Simulation summary

Formula; Symmetry; System; Method; Remark; Result; expt.
ordered Cs0.5K0.5NaS; P4mm; -; GGA-PBEsol; -; Debye temperature ΘD from the average sound velocity 213.0 K; -
NiV; Pm-3m; -; PET-OMat-S (machine-learned potential); doubtful: the cell is unstable against strain in DFT; "elastic constant C11 156.5 GPa; elastic constant C12 193.6 GPa; elastic constant C44 67.00 GPa"; -
CdS (cadmium monosulfide); R3m; -; r²SCAN; -; static relative permittivity 9.0; CdS (P63mc): static permittivity = 9.4 (low frequency)
Al3BaSi; I4mm; -; MS0; -; formation energy -0.28 eV/atom; -
PbMgS2; P63mc; -; rVV10; -; average volume per atom 26.3 A^3/atom; -
TaTe2H; R3m; -; r²SCAN+D3(BJ); -; average volume per atom 20.5 A^3/atom; -
BiCdSbF8; Cm; on the lattice of MgBiSbF8; PET-MAD-S 1.6+D3(BJ) (machine-learned potential); -; lowest Γ-point phonon frequency excluding acoustic modes (imaginary reported as negative) 37.67 cm-1; -
TaCuNi; P63/mmc; -; GGA-PBEsol; -; "N(E) within ~0.2 eV of EF 0.730 states/eV per atom; direction-averaged Drude plasma frequency 4.982 eV; in-plane Drude plasma frequency 4.008 eV; intraband plasma energy for polarisation parallel to the c axis 6.506 eV; mean ρ0 × λ over crystal directions 8.650 10⁻¹⁶ Ω m²; basal-plane ρλ 11.36 10⁻¹⁶ Ω m²"; -
AuLaSi; Pmma; -; HSE; doubtful: it includes the strain energy of another functional's geometry; formation energy -0.81 eV/atom; -
Pd5Ti; Cmmm; -; EAM (force field); -; compression modulus 156 GPa; -
InCu2LaO4; P-3m1; +1.5% biaxial strain in the (0001) plane; SevenNet-0 (machine-learned potential); -; lowest Γ-point phonon frequency excluding acoustic modes (imaginary reported as negative) 29.02 cm-1; -
NbSbO5; P4/n; -; r²SCAN; doubtful: two programs disagree under PBEsol; "κl,avg (300 K) 5.026 W m-1 K-1; κL (⊥ c, 300 K) 5.278 W m-1 K-1; phonon thermal conductivity along the c-axis at 300 K 4.522 W m-1 K-1; average lattice thermal conductivity of the isotopically pure crystal at 300 K 5.033 W m-1 K-1"; -
ilmenite-type magnesium metastannate; R-3; -; r²SCAN; -; "D_calc 5.623 g/cm3; mean nearest-neighbour (NN) spacing 2.040 angstrom; cell parameter a 5.266 angstrom; c-axis length 14.09 angstrom; mean interatomic distance between tin and its 6 nearest neighbouring atoms 2.085 angstrom"; a = 5.25, c = 14.09 Å (ilmenite, X-ray diffraction)
CrCo2; Immm; -; HSE; doubtful: the cell isn't fully relaxed; magnetization M 1.21 μB per atom; -
PtMgZnSb; F-43m; -; r²SCAN; -; formation energy -0.18 eV/atom; -
AlHf2; I4/mmm; -; HSE; -; formation energy -0.30 eV/atom; -
Zn6S3Se2Te; P31m; -; M06-2X; -; theoretical band-gap energy 4.94 eV; -
CuAg2Nb; P4/mmm; on the lattice of NbRu2Cu; HSE; -; magnetization M 0.75 μB per atom; -
InZnNb4Hf4; Cmmm; -; BEEF-vdW; -; average volume per atom 19.9 A^3/atom; -
MgZn5CdTe7; Cm; -; r²SCAN; -; lowest Γ-point phonon frequency excluding acoustic modes (imaginary reported as negative) 29.07 cm-1; -
ZnTeO4; P2/c; +2.4% biaxial strain in the (010) plane; HSE; -; average volume per atom 11.5 A^3/atom; -
ZrRuSi; Pnma; -; GGA-PBEsol; without LO-TO splitting; highest phonon wavenumber at q = 0 (without LO–TO splitting) 400 cm-1; -
PtCo2Mn9; P-3m1; -; PBEsol+DMFT; -; "highest long-lived on-site d-electron moment in the paramagnetic (PM) phase 0.823 μB; largest equal-time local magnetic moment of any d shell 2.211 μB; quasiparticle mass enhancement factor m*/mb 1.917"; -
TaTiK2O6; Fm-3m; -; GGA-PBEsol; -; "lowest Γ-point phonon frequency excluding acoustic modes (imaginary reported as negative) 84.54 cm-1; electron-phonon coupling constant λ 0.180; 300 K electron mean free path 5.016 nm"; -